Crystal & Symmetry & Method & Result \\
\hline
TaSn3SSe7 & Pm & r²SCAN+D3(BJ)-ATM & electronic DOS in a window of about ±0.4 eV centered on the Fermi energy 0.181 states/eV per atom \\
Ag$_3$PtF$_7$ & Cm, #8 & vdW-DF-C09 & theoretical widest DOS gap near the Fermi level E$_F$ 1.060 eV; theoretical HOMO-LUMO energy gap ΔE$_{HL}$ 1.060 eV \\